Lu$_2$YSc$_3$O$_9$ (space group P3m1), under biaxial strain of +3% in the (0001) plane by PBEsol => mean electron effective mass 1.53 m_e
Sr2HgB2O6 (space group R-3m), -2% biaxial strain in the (0001) plane by PBEsol => mean electron effective mass 0.39 m_e
Ga2AlN3 (space group Cmc21), -2.4% biaxial strain in the (001) plane, other dimensions held by LDA => mean electron effective mass 0.25 m_e
BaSrZr2O6 (space group Amm2) by r2SCAN => mean electron effective mass 0.56 m_e
CaMgSnO$_4$ (space group I4mm) by mBJ => mean electron effective mass 0.42 m_e
La$_3$Si$_2$N$_3$O$_4$ (space group Immm) by PBE => mean electron effective mass 0.49 m_e
HfZrSn2S8 (space group P3m1), +1.6% biaxial strain in the (0001) plane by LDA => mean electron effective mass 0.59 m_e
Mg$_2$Zn$_3$O$_5$ (space group Cm), under biaxial strain of -1.5% in the (001) plane by PBE => mean electron effective mass 0.24 m_e
magnesium chromite (space group I4$_1$/amd), +3% biaxial strain in (001), no Poisson relaxation by PBEsol => mean electron effective mass 0.88 m_e
Ge$_2$SSe (space group P2$_1$/m), under biaxial strain of +3.6% in the (001) plane by LDA => mean electron effective mass 0.25 m_e
AlB7N8 (space group Fmm2) by r²SCAN+rVV10 (remark: doubtful) => mean electron effective mass 0.85 m_e
InGaSeTe (space group P-6m2) by PBE+D3(BJ) (remark: doubtful: the gap is so narrow that the bands may be inverted) => mean electron effective mass 0.06 m_e
B$_3$PAs$_2$ (space group Imm2) by GFN1-xTB (tight binding) => mean electron effective mass 0.37 m_e
MgScGaO$_4$ (space group R3m), under biaxial strain of -0.8% in the (0001) plane by PBEsol => mean electron effective mass 0.41 m_e
n = 2 Ruddlesden–Popper Sr$_3$Ti$_2$O$_7$ by PBEsol => mean electron effective mass 0.57 m_e
GaAl$_2$N$_3$ (space group P3m1) by r2SCAN => mean electron effective mass 0.26 m_e